acetic acid adsorbed on α-cristobalite SiO2(101) with 4.9 NH2 per nm², molecular adsorption, coverage 0.61 nm⁻²
functional: r²SCAN+rVV10
remark: the surface is metastable, as it has a lower form
closest H···N hydrogen-bonding contact, adsorbate O-H as donor: 1.77 Å
largest adsorption-induced change in O-H bond length: 0.041 Å
largest adsorption-induced change in C-O bond length: -0.021 Å
largest adsorption-induced change in C-H bond length: 0.005 Å

acetylacetone (enol) adsorbed on β-Si3N4(0001) with 6.0 Si-H and 6.0 NH per nm², coverage 0.67 per nm², intact
functional: r²SCAN+rVV10
min. d(H···O), H-bond with surface N-H as the donor: 2.14 Å

EtSH adsorbed on GaN(10-10), with one NH2 on each top Ga and one H on each top N, molecular adsorption, coverage 1.01 nm⁻²
functional: r²SCAN+rVV10
closest H···N hydrogen-bonding contact, adsorbate S-H as donor: 2.07 Å
largest adsorption-induced change in S-H bond length: 0.021 Å

SiMe3Cl adsorbed on Si(111), with one OH on each top Si atom, molecular adsorption, coverage 0.87 nm⁻²
functional: r²SCAN+rVV10
remark: an idealized termination
min. d(H···Cl), H-bond with surface O-H as the donor: 2.40 Å
largest adsorption-induced change in Si-Cl bond length: 0.019 Å

EtOH adsorbed on AlN(0001), with OH on three in four of the top Al atoms and H2O on the rest, coverage 1.00 per nm², intact
functional: r²SCAN+rVV10
remark: the slab has an unscreened polarization field; the surface is metastable, as it has a lower form
shortest hydrogen bond (O-H···O), adsorbate H to acceptor: 1.56 Å
largest adsorption-induced change in O-H bond length: 0.048 Å

ZrCp(NMe2)3 adsorbed on aminated monoclinic HfO2(001), with 3.8 bridging NH2 and 3.8 bridging OH per nm², molecular adsorption, coverage 0.95 nm⁻²
functional: r²SCAN+rVV10
remark: the surface is metastable, as it has a lower form
shortest N-H···N hydrogen bond length, from surface H to acceptor N: 2.32 Å
largest adsorption-induced change in Zr-C bond length: -0.046 Å
largest adsorption-induced change in Zr-N bond length: 0.027 Å

EtOH adsorbed on GaAs(100)-(2×2), ending in As-S pairs, molecular adsorption, coverage 0.78 nm⁻²
functional: r²SCAN+rVV10
closest H···S hydrogen-bonding contact, adsorbate O-H as donor: 2.40 Å
largest adsorption-induced change in C-O bond length: 0.013 Å